Simulation summary

Formula  Case  Theory  Remark  Zr 3d5/2 core-level shift with respect to the substrate line [eV]
hydroxylated monoclinic ZrO2(-111), with 4.5 bridging OH per nm²  surface Zr atom (bonded to 6 O, and to S of the adsorbate; 1.6 Å below the adsorbate-free surface's top heavy atom) beside intact adsorbed H2S, coverage 0.75 per nm²  PBEsol ΔSCF on r²SCAN+rVV10 geometries  its lab check passed, but had no case like this; at best metastable, as a reacted form is lower; less sure for a transition metal in a compound  -0.23